{"formula": "cubic antiperovskite Ca3SiO", "case": "(210) slab, outermost layer half a layer of CaSi, subsurface Ca2O", "xc": "r2SCAN", "outer atoms move out from slab middle (Si) [Å]": -0.40, "outer atoms move out from slab middle (Ca) [Å]": -0.40}
{"formula": "elpasolite BiNaCs2F6", "case": "(110) slab, outermost layer half a layer of F, subsurface Cs2NaBiF2", "xc": "r2SCAN", "outer atoms move out from slab middle (F) [Å]": -0.16}
{"formula": "Ni2PrP2", "sg": "I4/mmm", "case": "(001) slab, outermost layer half a layer of Pr, subsurface P", "xc": "r2SCAN", "outer atoms move out from slab middle (Pr) [Å]": -0.22}
{"formula": "CeRh3B", "sg": "Pm-3m", "case": "(111) surface, ending in half a plane of B over CeRh3", "xc": "r2SCAN", "outer atoms move out from slab middle (B) [Å]": -0.18}
{"formula": "iron tetraboride", "sg": "Pnnm", "case": "(101) slab, outermost layer B, subsurface B and Fe", "xc": "r2SCAN", "outer atoms move out from slab middle (B) [Å]": -0.02}
{"formula": "Tl4Si5O12", "sg": "C2/c", "case": "(11-1) slab, outermost layer Tl (out of TlSi), subsurface O, O, 2 O, Si (out of TlSi) and Tl", "xc": "r2SCAN", "outer atoms move out from slab middle (Tl) [Å]": -0.10}
{"formula": "sodium tetraamidogallate", "sg": "P2_1/c", "case": "(010) slab, outermost layer 2 H (out of N6H4), subsurface N (out of NaGaNH2), 2 H, H, NaGaH2 (out of NaGaNH2), H, N6H2 (out of N6H4), H and NaGaNH2", "xc": "r²SCAN+rVV10", "outer atoms move out from slab middle (H) [Å]": -0.01}
{"formula": "RhMg4La", "sg": "Pmma", "case": "(101) slab, outermost layer half a layer of Mg, subsurface La", "xc": "r2SCAN", "outer atoms move out from slab middle (Mg) [Å]": -0.23}
{"formula": "ammonium beryllium phosphate", "sg": "Pna2_1", "case": "(110) slab, outermost layer half a layer of O, subsurface 2 H", "xc": "r2SCAN", "outer atoms move out from slab middle (O) [Å]": -0.11}
{"formula": "CoNb2Si2", "sg": "Immm", "case": "(112) slab, outermost layer Si, subsurface Nb", "xc": "r2SCAN", "outer atoms move out from slab middle (Si) [Å]": 0.08}
{"formula": "n = 3 Ruddlesden-Popper Ti3Ca4O10", "case": "(010) slab, outermost layer 3 O, subsurface 2 Ca", "xc": "r2SCAN", "outer atoms move out from slab middle (O) [Å]": -0.21}
{"formula": "2H delafossite cuprous chromite", "case": "(10-11) slab, outermost layer half a layer of Cr, subsurface O", "xc": "r²SCAN+U", "outer atoms move out from slab middle (Cr) [Å]": -0.35}
{"formula": "Ir4PtAl5", "sg": "P4/mmm", "case": "(105) surface, ending in Ir4PtAl5 over Ir4PtAl5", "xc": "r2SCAN", "outer atoms move out from slab middle (Pt) [Å]": 0.02}
{"formula": "Ca2Rh5B4", "sg": "Fmmm", "case": "(001) surface, ending in half a plane of Rh over Ca", "xc": "r2SCAN", "outer atoms move out from slab middle (Rh) [Å]": -0.10}
{"formula": "Ga3RhSc3Ge2", "sg": "P-62m", "case": "(10-10) slab, outermost layer Sc, subsurface Ge", "xc": "r2SCAN", "outer atoms move out from slab middle (Sc) [Å]": -0.19}
{"formula": "YTe2", "sg": "P4/nmm", "case": "(111) slab, outermost layer Y, subsurface Te", "xc": "r²SCAN+rVV10", "outer atoms move out from slab middle (Y) [Å]": -0.46}
{"formula": "Zr5Ge3N", "sg": "P6_3/mcm", "case": "(10-10) slab, outermost layer Ge, subsurface Zr", "xc": "r2SCAN", "outer atoms move out from slab middle (Ge) [Å]": -0.02}
{"formula": "Sr3Li2", "sg": "P4_2/mnm", "case": "(101) slab, outermost layer Sr, subsurface Li", "xc": "r2SCAN", "outer atoms move out from slab middle (Sr) [Å]": -0.19}
{"formula": "Cu2HgSiTe2Se2", "sg": "C2", "case": "(001) surface, ending in half a plane of Hg over Te", "xc": "r²SCAN+rVV10", "outer atoms move out from slab middle (Hg) [Å]": -1.19}
{"formula": "LaAu3F12", "sg": "R-3c", "case": "(10-11) surface, ending in F over F and F", "xc": "r2SCAN", "outer atoms move out from slab middle (F) [Å]": 0.07}
{"formula": "VCoP", "sg": "Pnma", "case": "(001) surface, ending in V over P", "xc": "r2SCAN", "outer atoms move out from slab middle (V) [Å]": -0.09}
{"formula": "Bi2Te3-type In2Te3", "sg": "R-3m", "case": "(11-26) surface, ending in Te over In and Te", "xc": "r²SCAN+rVV10", "outer atoms move out from slab middle (Te) [Å]": 0.37}
{"formula": "D022 Pt3V", "case": "(112) slab, outermost layer Pt3V, subsurface Pt3V", "xc": "r2SCAN", "outer atoms move out from slab middle (Pt) [Å]": -0.01, "outer atoms move out from slab middle (V) [Å]": -0.13}
{"formula": "orthorhombic calcium metagermanate perovskite", "case": "(120) slab, outermost layer O, subsurface O and Ca2Ge2O2", "xc": "r2SCAN", "outer atoms move out from slab middle (O) [Å]": 0.42}